Computed values

Rh2Pt7 [P-31m], (10-10) surface, 12.4 Å film by DFT-r2SCAN -> average DOS within approximately ±0.2 eV of the Fermi level 1.767 states/eV per atom
tetragonal Sc9ZrAl2 [P4/mmm, no. 123], Sn dopant on an Al site, substitution level 1/4 by DFT (LDA) -> average DOS within approximately ±0.4 eV of the Fermi level 1.369 states/eV per atom
trigonal TaWN2(11-20) [P3m1, no. 156], thickness t = 4.5 Å by DFT-PBEsol -> vacuum work function 3.83 eV
triclinic Sn7Ge3Si4 [P1, no. 1], neutral Si monovacancy (site 1 of 4), 42 atoms/cell by DFT-PBEsol (remark: doubtful: a label or description may not fit the structure that was computed) -> average DOS within approximately ±0.4 eV of the Fermi level 0.232 states/eV per atom